First-principles data

HSE06 run on RbLuHfO4 [P21/m] finished: formation enthalpy = -3.16 eV per atom
r²SCAN+U run on Fe₆O₅Cl₈ [Cm] finished: density ρ = 2.79 g cm⁻³
r2SCAN run on Ag3BO3-II [R-3c] finished: density ρ = 6.25 g cm⁻³, cohesive energy of the solid = 4.32 eV per atom
r2SCAN run on dicalcium magnesium disilicate (Ca₂MgSi₂O₇) [P2₁/c] finished: clamped-ion permittivity ε∞ computed with the r2SCAN functional = 2.77
r²SCAN+U run on V₂Ni₆O₁₁ [R3̄] finished: computed minimum direct band gap = 3.11 eV
r2SCAN run on Al₂TlTeBr₅ [P1̄] finished: clamped-ion permittivity ε∞ computed with the r2SCAN functional = 3.24
r2SCAN run on CeCl₂F [C2/c] finished: bulk elastic modulus = 51 GPa
r2SCAN run on Mn₂WB₂ [Amm2] finished: density ρ = 10.32 g cm⁻³, energy relative to competing phases = 78 meV atom⁻¹, cohesive energy of the solid = 5.69 eV per atom, D(EF) = 0.36 per eV per atom
r²SCAN+U run on Fe₃Mn₂CoO₈ [R3̄m] finished: formation enthalpy = -1.72 eV per atom
r2SCAN run on Ti4InSnN2 [P-6m2] finished: density ρ = 6.58 g cm⁻³, energy relative to competing phases = 9 meV atom⁻¹, cohesive energy of the solid = 5.43 eV per atom, D(EF) = 0.58 per eV per atom
r2SCAN run on L12 TiPt3 [Pm-3m] finished: magnetization M = 0.00 μ_B/atom
HSE06 run on CsFeCrTe3 [Cmcm] finished: computed VBM–CBM gap = 0.00 eV
r2SCAN run on potassium trichloride (KCl₃) [P4/mmm] finished: computed minimum direct band gap = 2.09 eV
HSE06 run on RbNa2SbS4 [I-42m] finished: computed VBM–CBM gap = 3.52 eV
r2SCAN run on neodymium(III) arsenate (NdAsO₄) [I4₁/amd] finished: density ρ = 5.47 g cm⁻³, energy relative to competing phases = -183 meV atom⁻¹
r2SCAN run on ZrFeP [Pnma] finished: relative volume expansion due to spin polarization = 5.43 %, degree of lattice deformation between the magnetic and nonmagnetic structures = 3.13 %
PBE run on AlMnPt₂ [I4/mmm] finished: magnetization M = 0.00 μ_B/atom
PBE run on Re₃MoZr₂ [P6₃/mmc] finished: elastic shear modulus = 57.1 GPa, Young's modulus E = 158 GPa
r²SCAN+U run on MnVF5 [C2/m] finished: largest local moment = 4.15 Bohr magnetons, μ_0M_s = 0.00 T, min(E_non-FM) − EFM = -10.5 meV per magnetic atom
r2SCAN run on GaNaRb₂As₂ [Ibam] finished: static relative permittivity = 11.4
the RPA on formation and cohesion (on PBEsol's orbitals) run on NaTl-type InLi (remark: from fcc In) finished: energy of formation from the elements within the RPA = -0.29 eV per atom
r2SCAN run on dichromium pentafluoride (Cr₂F₅) [C2/c] finished: density ρ = 3.70 g cm⁻³, energy relative to competing phases = 28 meV atom⁻¹, cohesive energy of the solid = 4.55 eV per atom
r2SCAN run on zircon-type thorium orthogermanate finished: clamped-ion permittivity ε∞ computed with the r2SCAN functional = 3.73
r2SCAN run on CaLuTa2N4 [Pnnm] finished: formation enthalpy = -1.56 eV per atom